Computed values

r2SCAN+rVV10 predicts that Al(SCN)S [C2/m] has a formation energy per atom of -0.47 eV atom⁻¹.
r2SCAN+rVV10 gives CsCu₂S₂ [I4/mcm] a cell volume per atom of 26.4 A^3/atom.